Task: estimate the r²SCAN result for GaAs (F-43m) with Sn on 3.12% of the As sites (6.9×10²⁰ cm⁻³) (periodic array of neutral dopants, at the undoped r2SCAN lattice, no spin-orbit coupling) (remark: not checked against measurements).
Answer: spectral weight kept by the unfolded band (at the Fermi surface) 67 %, share of the band on Sn (at the Fermi surface) 14 % and share of the band on the replaced atom before doping (at the Fermi surface) 2.3 %